Formula & Space group & Case & Theory & Result \\
\hline
SnBiSbS$_4$ & - & freestanding sheet & rev-vdW-DF2 & calculated band-gap energy 0.71 eV \\
ZrTiMo$_2$N$_4$ & Pmm2 & 1 + 1 superlattice & DFT (LDA) & D$_{calc}$ 8.054 g/cc; mean nearest-neighbour (NN) spacing 2.129 Å; cell length a 2.918 Å; b-axis length 5.427 Å; cell length c 5.039 Å; mean bond length at the Ti site for 6-fold coordination 2.175 Å \\
Ta2W2GeSi7 & Imm2 & 1 + 1 superlattice & DFT-r2SCAN & average DOS within approximately ±0.4 eV of the Fermi level 0.227 states/eV per atom \\
Zn$_2$SSe & P$\bar{4}$m2 & - & PET-OMat-S (machine-learned potential) & cell volume per atom 21.9 Å3/atom \\